When F on O's site in amorphous InGaZnO4 (cooled at 270 K/ps) (at an O site originally bonded to Ga at 1.88 Å, In at 2.08 Å, Zn at 2.28 Å, In at 2.36 Å) is calculated with DD-PBE0 (remark: a learned potential made the glass; not checked against measurements; one site in one model; includes a lasting rearrangement of the glass), the Fermi level, counted upwards from the conduction band minimum, at which the ion takes two electrons and parts into a neutral O vacancy and a distant ion (charge +1) is -0.12 eV.